| Formula | Space group | Method | Surface energy [J/m^2] |
|---|---|---|---|
| (321) Ag3Bi4O12 surface | Im-3 | r²SCAN+rVV10 | 1.0 |
| (101) BaCdGa3 surface | I-4m2 | r2SCAN meta-GGA | 0.8 |